Simulation summary

| Compound | System | Functional | Remark | Base-10 logarithm of the per-site net rate in s⁻¹ at 150 °C, assuming no competing reactions | Base-10 logarithm of the per-site net rate in s⁻¹ at 250 °C, assuming no competing reactions | Base-10 logarithm of the per-site net rate in s⁻¹ at 350 °C, assuming no competing reactions |
|---|---|---|---|---|---|---|
| a-HfO2 with a surface OH coverage of 6.7 per nm² | reaction O-[C3H9Si]* + HfCp(OMe)3 → O-Hf(C5H5)(OMe)2* + [C3H9Si]OMe (HfCp(OMe)3 = (cyclopentadienyl)trimethoxohafnium) at a full inhibitor layer of (dimethylamino)trimethylsilane (bound by SiMe3(NMe2) + H* → SiC3H9* + C2H7N; 2.5 per nm²), less one molecule per cell,, 1.19 nm² surface unit cell, gas-phase pressure of 10 Pa | transition-state theory on r2SCAN+rVV10 | not checked against measurements; from a constrained structure, not a true saddle; one patch of a glass that a learned potential made; with estimated vibrations | -3.0 | -3.5 | -3.9 |